Computed values

Compound  Symmetry  Case  Theory  Result
Ag/Pd(100) (T = 290 K, F = 0.5 ML/s)  -  -  VASP (PBE)  terrace diffusion barrier 0.474 eV; step-descent barrier 0.469 eV; log₁₀(N_isl/cm⁻²) 12.78; uncovered seed fraction at 1 ML 19.7 %; fraction exchanged into the seed 0.0 %
BAs grown at 800 °C (anion share 1) with Be at a doping level of 10^19.75 cm⁻³  -  -  Ours   (r2SCAN)  log₁₀ of the hole density in cm⁻³ 19.75; chemical potential excess over saturation 0.208 eV
LuO(OH) (lutetium oxyhydroxide)  Pmn2₁  -  HSE06  calculated energy band gap 6.30 eV
VCo  P4/mmm  (100) surface, non-spin-polarized  PBE  surface formation energy 2.82 J/m2